First-principles data

According to LDA, Mg<sub>2</sub>GeSiP<sub>4</sub> (#82) has a direction-averaged hole mass m<sub>h</sub> (harmonic mean) of 0.321 m₀.
According to r2SCAN, Pb<sub>4</sub>MgSe<sub>5</sub> (#166) has a direction-averaged hole mass m<sub>h</sub> (harmonic mean) of 0.163 m₀.
At the PBEsol level, Al<sub>5</sub>B<sub>2</sub>P<sub>2</sub>As<sub>5</sub> (#160) shows a direction-averaged hole mass m<sub>h</sub> (harmonic mean) of 0.290 m₀.
According to PBEsol, Sc<sub>4</sub>Se<sub>3</sub>O<sub>4</sub> (#38) (remark: doubtful: the gap is so narrow that the bands may be inverted) has a direction-averaged hole mass m<sub>h</sub> (harmonic mean) of 0.096 m₀.
According to PBEsol, CsYW<sub>2</sub>O<sub>8</sub> (#164) (remark: doubtful) has a direction-averaged hole mass m<sub>h</sub> (harmonic mean) of 3.442 m₀.
At the PBEsol level, ScAgS<sub>2</sub> (#5) shows a direction-averaged hole mass m<sub>h</sub> (harmonic mean) of 0.603 m₀, a G<sub>Hill</sub> of 24.06 GPa, a polycrystalline Young's modulus (Hill) of 64.79 GPa, a Poisson's ratio (Voigt–Reuss–Hill average) of 0.346 and an aggregate compressional wave velocity V<sub>P</sub> of 4.626 km s⁻¹.
According to N12, LaYAg2Te4 (P21) has a direction-averaged hole mass m<sub>h</sub> (harmonic mean) of 0.467 m₀ and a mixing energy relative to YAgTe<sub>2</sub> and LaAgTe<sub>2</sub> in the P212121 structure of 4.711 meV/atom.
According to r²SCAN+rVV10, Sn<sub>3</sub>Zn<sub>3</sub>Te<sub>5</sub>Se (#8) (remark: doubtful: the gap is so narrow that the bands may be inverted) has a direction-averaged hole mass m<sub>h</sub> (harmonic mean) of 0.211 m₀.
At the PBEsol level, Cs<sub>3</sub>Rb<sub>5</sub>Se<sub>4</sub> (#6) (remark: doubtful) shows a direction-averaged hole mass m<sub>h</sub> (harmonic mean) of 1.600 m₀.
According to PBEsol, MgIn2Te4 (P-42m) has a direction-averaged hole mass m<sub>h</sub> (harmonic mean) of 0.286 m₀, a G<sub>Hill</sub> of 13.56 GPa, a polycrystalline Young's modulus (Hill) of 34.86 GPa, a C11 of 41.13 GPa and a C12 of 26.15 GPa.
At the BEEF-vdW level, Ag<sub>3</sub>AsS<sub>4</sub> (silver thioarsenate) (#121) (remark: doubtful) shows a direction-averaged hole mass m<sub>h</sub> (harmonic mean) of 1.021 m₀.
According to PBEsol, Ba<sub>2</sub>MgF<sub>6</sub> (#164) has a direction-averaged hole mass m<sub>h</sub> (harmonic mean) of 1.589 m₀, a G<sub>Hill</sub> of 36.98 GPa, a polycrystalline Young's modulus (Hill) of 95.76 GPa, a C11 of 126.6 GPa and a C12 of 45.63 GPa.
According to LDA, AgAlSiTe<sub>4</sub> (#82) has a direction-averaged hole mass m<sub>h</sub> (harmonic mean) of 0.236 m₀.
At the PBEsol+D3 level, BeAlGaTe<sub>3</sub>Se (#1) shows a direction-averaged hole mass m<sub>h</sub> (harmonic mean) of 0.284 m₀.
At the AM05 level, La<sub>2</sub>Hf<sub>2</sub>O<sub>7</sub> (lanthanum hafnate) (#12) (remark: doubtful) shows a direction-averaged hole mass m<sub>h</sub> (harmonic mean) of 1.727 m₀.
According to LDA, KNaCdS<sub>2</sub> (#13) (remark: doubtful) has a direction-averaged hole mass m<sub>h</sub> (harmonic mean) of 2.310 m₀.